[DFT (r2SCAN)] (11-1) Cu2CdGeO4 surface (C2/c, No. 15): surface formation energy = 0.71 J/m2
[r2SCAN+rVV10] Pd2PtAs6 (P21/c, No. 14): mean atomic volume = 18.0 Å³/atom
[DFT (r2SCAN)] CoNi7Si8 (P-1, No. 2): mean atomic volume = 11.8 Å³/atom
[DFT (r2SCAN)] (0001) Zr12Au4C9Bi6 surface (P-3, No. 147): WF = 4.20 eV
[DFT (r2SCAN)] beta-diniobium nitride, Cr as a dilute alloying solute: Nb-site substitutional solution enthalpy of Cr = 1.00 eV, E_sol(Cr_Nb) at the solubility limit = 1.00 eV, volume change per Cr atom substituting for Nb = -3.5 Å3, Cr_Nb–vacancy binding energy = 0.39 eV
[hybrid DFT (HSE06)] Zn3Sb4O6F6 (I-43m, No. 217): calculated lowest direct bandgap = 4.61 eV, mass per unit volume = 5.36 g/cm^3, energy relative to competing phases = -4 meV/atom
[DFT-PBEsol] Co2BeSi (Fm-3m, No. 225): formation energy per atom = -0.67 eV atom⁻¹
[hybrid DFT (HSE06)] Lu12Zr11PO41N (P1, No. 1): calculated E_gap = 4.82 eV
[LAK] Mg19Zn21Al4Si40P84 (C2, No. 5): mass per unit volume = 2.76 g/cm^3, energy relative to competing phases = 24 meV/atom
[DFT (r2SCAN)] (010) MnFe2Sn3 surface (Cmmm, No. 65): WF = 4.36 eV
[hybrid DFT (HSE06)] GaAl3O6 (R3, No. 146): magnetic moment per atom = 0.00 Bohr magnetons per atom
[HSE06+D3] (NH4)2ThW6(HS3)2(S2)4S2Cl12 (P-1, No. 2): magnetic moment per atom = 0.00 Bohr magnetons per atom
[DFT (r2SCAN)] Hf3NbSi6As2 (P-1, No. 2): magnetic moment per atom = 0.00 Bohr magnetons per atom
[DFT (r2SCAN)] (01-12) ScZrNbAl3 surface (R3m, No. 160): surface formation energy = 1.88 J/m2
[DFT (r2SCAN)] Fe3As2 (C2/m, No. 12): bulk modulus K = 107 GPa
[a learned potential, on slabs that it relaxed and DFT didn't] VO(OH) (I4/m): Wulff-averaged surface energy from slabs optimized by a machine learning interatomic potential without DFT relaxation = 0.66 J/m2, area fraction of the dominant facet family in the Wulff shape (MLIP-relaxed slabs, no DFT relaxation) = 69 %, Wulff shape flatness (MLIP-relaxed slabs, no DFT relaxation) = 1, elongation of the Wulff polyhedron based on surface slabs relaxed by a machine-learned force field instead of DFT = 1.95, equilibrium morphology sphericity (slabs optimised by ML potential, not by DFT) = 0.84
[r2SCAN+U] (101) tetragonal scheelite bismuth vanadate surface: surface formation energy = 0.43 J/m2
[r2SCANh] Cu14Hg3Si7Se24 (P1, No. 1): mean atomic volume = 21.7 Å³/atom
[DFT (r2SCAN)] Ba2AlNbO6 (barium aluminum niobate) (R-3m, No. 166), (11-20)-oriented surface: surface formation energy = 1.04 J/m2
[r2SCAN+rVV10] (110) VTc2As surface (Fm-3m, No. 225): surface formation energy = 2.35 J/m2
[DFT (r2SCAN)] Ru5Al8 (I4/mmm, No. 139): mean atomic volume = 13.6 Å³/atom
[an estimate of Ce³⁺'s light (r2SCAN+U ΔSCF and a learned potential's force constants, scaled to measurement)] Sr2Ca3Si2N6 (C2/c, No. 15): estimated Ce³⁺ 5d→4f emission energy = 1.13 eV
[DFT (r2SCAN)] (102) RbCuTe surface (Cmcm, No. 63): surface formation energy = 0.15 J/m2
[DFT (r2SCAN)] Ba2Ni2SnP (Cmc21, No. 36): maximum magnetic moment on an individual atom = 0.28 μB, magnetization = 0.00 T, magnitude of the spin polarisation of the Fermi-level density of states = 0.00 %, E(lowest non-FM order) − E(FM) = -6 meV per magnetic atom
[hybrid DFT (HSE06)] brizziite (sodium antimonate): formation energy per atom = -1.64 eV atom⁻¹
[DFT (r2SCAN)] TaPd8Cu6 (P-31m, No. 162): mean atomic volume = 13.8 Å³/atom
[DFT (r2SCAN)] (10-10) Ba3Pt7Au8 surface (P-62m, No. 189): surface formation energy = 1.16 J/m2
[hybrid DFT (HSE06)] Rb2GdLuO4 (P2/m, No. 10): mean atomic volume = 17.1 Å³/atom
[the study of doping limits (r2SCAN, against HSE06's band edges)] tetragonal perovskite potassium niobate: VBM-referenced Fermi energy at the hole-doping limit = 1.11 eV, E_C − E_F at the n-type doping limit = -1.44 eV
[r2SCAN+rVV10] Mg2AlO2(BO3) (Pbam, No. 55), (201)-oriented surface: surface formation energy = 1.50 J/m2
[DFT (r2SCAN)] (010) Li4TeO5 surface (P-1, No. 2) (remark: may be polar): surface formation energy = 1.11 J/m2
[r2SCAN+rVV10] Cd3(SH)S2Cl (Pm, No. 6): mean atomic volume = 23.5 Å³/atom